First-principles data

| formula | case | method | remark | overall reaction energy per atom removed [eV] |
|---|---|---|---|---|
| m-HfO2(-111) fluorinated to 18.3 F per nm² | reaction Hf* + 4 F* + 4 Htfac(g) → Hf vacancy + Hf(tfac)4(g) + 4 HF(g) (tfac = trifluoroacetylacetonate) at a top Hf atom (originally bonded to 6 F; already out on the surface, 6.3 Å from its lattice site), after surface restructuring, in a cell of 1.31 nm² | ωB97M-V//r²SCAN+rVV10 | r2SCAN+rVV10 missed its lab check on which materials etch; the surface has many rebuilt forms, and lower ones may exist; the surface is metastable, as it has a lower form | 1.84 |